DFT results

crystal, case, method, remark, result
"amorphous multicomponent oxide with In, Ga and Zn cations in a mole ratio of 2:2:1", "Ga atom (bonded to 5 O at 1.89 to 2.00 Å), defect-free, quenched sample 6", HSE06 on r²SCAN geometries, such values missed their lab check; a learned potential made the glass, quadrupole coupling C_Q of ⁷¹Ga 21.2 MHz
"amorphous multicomponent oxide with In, Ga and Zn cations in a mole ratio of 1:3:2", "Ga atom (bonded to 5 O at 1.86 to 2.09 Å), defect-free, quenched sample 5", r²SCAN with semicore states, such values missed their lab check; a learned potential made the glass, quadrupole coupling C_Q of ⁷¹Ga 14.6 MHz
low-density a-InGaZnO4 model with ρ = 4.75 g·cm⁻³, "Ga atom (bonded to 4 O; 3.30 Å from the defect) at an O vacancy (charge +2; the missing O was bonded to 1 In and 1 Ga; nearest metals In at 2.4 Å, Ga at 2.5 Å, In at 3.0 Å, Ga at 3.3 Å and Zn at 3.3 Å)", DFT (r2SCAN), such values missed their lab check; a learned potential made the glass; includes a lasting rearrangement of the glass, quadrupole coupling C_Q of ⁷¹Ga 28.4 MHz; field-gradient asymmetry η 0.71
"amorphous multicomponent oxide with In, Ga and Zn cations in a mole ratio of 1:4:1", "Ga atom (bonded to 4 O; 2.93 Å from the defect) at an O vacancy (charge +2; the missing O was bonded to 1 In and 2 Ga; nearest metals Ga at 2.1 Å, Ga at 2.3 Å, Ga at 2.5 Å, In at 2.9 Å and Ga at 2.9 Å)", DFT (r2SCAN), such values missed their lab check; a learned potential made the glass, quadrupole coupling C_Q of ⁷¹Ga 17.7 MHz; field-gradient asymmetry η 0.51
"amorphous multicomponent oxide with In, Ga and Zn cations in a mole ratio of 1:2:1", "Ga atom (bonded to 4 O; 3.81 Å from the defect) at interstitial H (charge -1; as H on metal; nearest metals In at 1.8 Å, In at 2.6 Å, In at 3.2 Å, In at 3.4 Å and Ga at 3.4 Å)", LAK on r²SCAN geometries, such values missed their lab check; a learned potential made the glass; usually not the lowest form at this charge, quadrupole coupling C_Q of ⁷¹Ga 12.2 MHz
amorphous indium gallium oxide with an atomic In:Ga ratio of 1:1, "Ga atom (bonded to 4 O at 1.82 to 1.92 Å), defect-free, quenched sample 2", LAK on r²SCAN geometries, such values missed their lab check; a learned potential made the glass, quadrupole coupling C_Q of ⁷¹Ga 18.2 MHz
"amorphous multicomponent oxide with In, Ga and Zn cations in a mole ratio of 1:1:4", "Ga atom (bonded to 4 O at 1.82 to 1.87 Å) (the 3rd highest in coupling of 3 such), defect-free, quenched sample 2", HSE06 on r²SCAN geometries, such values missed their lab check; a learned potential made the glass, quadrupole coupling C_Q of ⁷¹Ga 10.2 MHz
amorphous Ga2O3, "Ga atom (bonded to 5 O; to 6 O without the defect; 2.29 Å from the defect) at an O vacancy (charge 0; the missing O was bonded to 4 Ga; nearest metals Ga at 1.5 Å, Ga at 1.8 Å, Ga at 2.3 Å, Ga at 2.3 Å and Ga at 3.4 Å)", LAK on r²SCAN geometries, such values missed their lab check; a learned potential made the glass, quadrupole coupling C_Q of ⁷¹Ga -16.5 MHz
"amorphous multicomponent oxide with In, Ga and Zn cations in a mole ratio of 2:1:3", "Ga atom (bonded to 4 O; 3.52 Å from the defect) at an O vacancy holding two H (charge +2; as one H on metal and a hydroxyl; the missing O was bonded to 1 In and 2 Zn; nearest metals Zn at 1.9 Å, In at 2.2 Å, Zn at 2.4 Å, In at 3.1 Å and Zn at 3.6 Å)", HSE06 on r²SCAN geometries, such values missed their lab check; a learned potential made the glass, quadrupole coupling C_Q of ⁷¹Ga 12.9 MHz
amorphous gallium zinc oxide with an atomic Ga:Zn ratio of 2:1, "Ga atom (bonded to 4 O; 3.34 Å from the defect) at an O vacancy (charge +2; the missing O was bonded to 3 Ga; nearest metals Ga at 2.4 Å, Ga at 2.5 Å, Ga at 2.6 Å, Ga at 2.8 Å and Zn at 3.0 Å)", DFT (r2SCAN), such values missed their lab check; a learned potential made the glass; includes a lasting rearrangement of the glass, quadrupole coupling C_Q of ⁷¹Ga 17.8 MHz; field-gradient asymmetry η 0.70
amorphous gallium zinc oxide with an atomic Ga:Zn ratio of 1:1, "Ga atom (bonded to 4 O at 1.80 to 1.86 Å), defect-free, quenched sample 2", LAK on r²SCAN geometries, such values missed their lab check; a learned potential made the glass, quadrupole coupling C_Q of ⁷¹Ga 9.5 MHz
amorphous gallium zinc oxide with an atomic Ga:Zn ratio of 1:2, "Ga atom (bonded to 5 O; 3.73 Å from the defect) at an O vacancy (charge 0; the missing O was bonded to 2 Ga and 1 Zn; nearest metals Ga at 1.5 Å, Ga at 1.6 Å, Zn at 2.0 Å, Zn at 2.7 Å and Zn at 3.6 Å)", DFT (r2SCAN), "such values missed their lab check; a learned potential made the glass; the sign means little, as η is near 1", quadrupole coupling C_Q of ⁷¹Ga 30.7 MHz; field-gradient asymmetry η 0.94